Simulation summary

Compound & Symmetry & System & Functional & Remark & Result \\
\hline
TiNb2SiGe5 & C2 & - & r2SCAN & - & average distance from Ge to its 10 nearest neighbors 2.771 Å; average distance from Si to its 10 nearest neighbors 2.758 Å \\
Rb$_{2}$SbF$_{5}$(001) surface & Cmcm & film 6.8 angstroms in thickness & HSE06 & - & CBM depth below vacuum 1.0 eV \\
Sc$_{4}$PS$_{4}$(110) surface & I4/m & film 17.3 angstroms in thickness & MACE-MPA-0 (machine-learned potential) & - & γ$_{surf}$ 0.9 J/m² \\
AlNi$_{6}$Te$_{2}$ & Cm & neutral Ni$_{Te}$ (5-fold site), supercell of 36 atoms & r2SCAN & - & mean outward displacement of first-shell atoms from the defect site -0.038 Å; maximum host-atom displacement Δr$_{max}$ 0.130 Å \\
Sn$_{3}$CuPd$_{12}$ & P4/mmm & Ge$_{Sn}$ (site 1 of 2), 1 out of 6 & r2SCAN+SOC & - & density of states within about 0.4 eV of the Fermi energy 0.613 states/eV per atom \\
Co4Ni3Ag & P2/m & neutral Ni vacancy (next to 8 Co and 4 Ni), 32-atom cell & r2SCAN & - & density of states within about 0.4 eV of the Fermi energy 0.908 states/eV per atom; spin polarization near the Fermi level -69.73 %; net magnetic moment of the simulation cell (spin only) 38.15 Bohr magnetons; maximum spin magnetic moment on a single atom 2.074 Bohr magnetons \\
Cu7In & Fm-3m & Mn substituting for Cu (next to 10 Cu and 2 In), 1 in 28 & r2SCAN & - & density of states within about 0.4 eV of the Fermi energy 0.283 states/eV per atom; spin polarization near the Fermi level -8.71 %; net magnetic moment of the simulation cell (spin only) 4.192 Bohr magnetons; maximum spin magnetic moment on a single atom 4.010 Bohr magnetons \\
BiBaO$_{3}$ & R3 & Se$_{Bi}$ (site 2 of 2), 1 out of 8 & r2SCAN+D3(BJ)-ATM & - & net magnetic moment of the simulation cell (spin only) 1 Bohr magnetons; maximum spin magnetic moment on a single atom 0.134 Bohr magnetons \\
In$_{3}$AlW$_{4}$O$_{16}$ & P$\bar{1}$ & - & AM05 & - & density of states within about 0.4 eV of the Fermi energy 0.413 states/eV per atom \\
AgNCO & P2$_{1}$/m & Re$_{Ag}$, 1 out of 8 & PBEsol & doubtful: it includes the strain energy of another functional's geometry & energy of substitution 4.0 eV \\
Mg3InAlN4 & Cc & neutral N vacancy (next to 2 Al and 3 Mg), 36-atom cell & PBEsol & - & theoretical widest gap in the density of states around E$_{F}$ 1.340 eV; theoretical energy gap between occupied and unoccupied states 0.000 eV \\
Nb$_{2}$Hf$_{2}$CN$_{3}$(110) surface & P2/m & film 10.7 angstroms in thickness & HISS & - & density of states within about 0.2 eV of the Fermi energy 0.217 states/eV per atom \\
GaCo$_{4}$Ge$_{3}$ & R3 & Al$_{Co}$ (next to 6 Co, 1 Ga and 6 Ge), 1 out of 16 & PBEsol & - & density of states within about 0.4 eV of the Fermi energy 0.581 states/eV per atom; net magnetic moment of the simulation cell (spin only) 0.000 Bohr magnetons; maximum spin magnetic moment on a single atom 0.000 Bohr magnetons \\
ZnBeS$_{2}$(11$\bar{2}$0) surface & Cm & film 5.4 angstroms in thickness & r2SCAN & - & theoretical band gap E$_{g}$ 2.9 eV \\
Ti5Si3 & P63/mcm & V substituting for Ti (8-fold site), 1 in 30 & PBEsol & - & energy of substitution 0.1 eV \\
PbSn$_{3}$MgSe$_{5}$ & Cm & - & PBEsol & - & mixing enthalpy with respect to C2/m MgPb$_{4}$Se$_{5}$ and C2/m MgSn$_{4}$Se$_{5}$ 2.221 meV/atom \\
InIr$_{2}$Sc & P4/mmm & - & r2SCAN & - & density of states within about 0.4 eV of the Fermi energy 0.215 states/eV per atom \\
hexagonal ZrO & P$\bar{6}$2m & P$_{O}$, 1 out of 18 & r2SCAN & - & unit-cell parameter a 5.371 Å; lattice parameter c 3.185 Å; average of the 5 shortest interatomic distances from the doping site 2.411 Å; change in average atomic volume 3.302 % \\
Cu2 S1 Se1 Te1 Zr1 & #12 & - & PBEsol & - & lowest zone-centre optic mode frequency (negative when imaginary) 45.00 1/cm \\
In$_{4}$Rh$_{2}$IrBa(10$\bar{1}$0) surface & R$\bar{3}$m & film 6.5 angstroms in thickness & LDA & doubtful: it includes the strain energy of another functional's geometry & γ$_{surf}$ 1.5 J/m² \\
Ta$_{2}$BaO$_{6}$ & C2/m & Nb$_{Ta}$, 1 out of 12 & r2SCAN & doubtful: the cell isn't fully relaxed & energy of substitution 0.6 eV \\
K$_{3}$TiTa$_{2}$O$_{9}$ & P$\bar{3}$m1 & neutral antisite Ti on the K sublattice (site 1 of 2), simulation box of 30 atoms & r2SCAN & - & density of states within about 0.4 eV of the Fermi energy 0.222 states/eV per atom \\
LaZnSi & I-4m2 & (100) surface, 8.5 Å film & LDA & doubtful: it includes the strain energy of another functional's geometry & γ$_{surf}$ 1.4 J/m² \\
CrTi$_{2}$Zr$_{2}$N$_{5}$ & I4/mmm & - & HSE06 & - & net magnetic moment μ 0.3 μ_B/atom \\
Ti3Pt5 & P4/mmm & (110) surface, 7.0 Å film & r2SCAN & - & work function 4.6 eV \\
monoclinic Ga$_{2}$O$_{3}$ & - & Ni$_{Ga}$ (6-fold site), 8.33% Ni-doped & HSE06 & - & theoretical energy gap between occupied and unoccupied states 2.279 eV; net magnetic moment of the simulation cell (spin only) 1 Bohr magnetons; maximum spin magnetic moment on a single atom 0.884 Bohr magnetons \\
LaMn2BSi2 & P4/mmm & Ga substituting for Si, 1 in 8 & HSE06 & - & density of states within about 0.4 eV of the Fermi energy 0.182 states/eV per atom; spin polarization near the Fermi level 30.07 %; net magnetic moment of the simulation cell (spin only) 8.259 Bohr magnetons; maximum spin magnetic moment on a single atom 1.407 Bohr magnetons \\
Sc$_{2}$PAs(11$\bar{2}$0) surface & P6$_{3}$/mmc & film 7.5 angstroms in thickness & r2SCAN & - & γ$_{surf}$ 1.4 J/m² \\
TiZr$_{2}$S$_{4}$Se$_{2}$ & Cm & neutral V$_{S}$ (site 4 of 4), 36-atom cell, chemical potentials of the pure elements & HSE06+D3(BJ) & doubtful: it includes the strain energy of another functional's geometry & E$_{form}$ 3.4 eV \\
Be2Zn2STe3 & P-4m2 & neutral Te vacancy (next to 4 Zn), 32-atom cell & r2SCAN & - & mean outward displacement of first-shell atoms from the defect site -0.390 Å \\
NiAgCu2In2 & P3m1 & - & PET-OMat-S (machine-learned potential) & - & G$_{Hill}$ 28.72 GPa; polycrystalline Young's modulus (Hill) 78.69 GPa; C11 163.5 GPa; C12 84.88 GPa; C13 58.75 GPa; C33 175.4 GPa \\
In3GaAl2Sb6 & P2 & Si substituting for Al, 1 in 4 & HSE06 & - & theoretical widest gap in the density of states around E$_{F}$ 0.310 eV; theoretical energy gap between occupied and unoccupied states 0.000 eV \\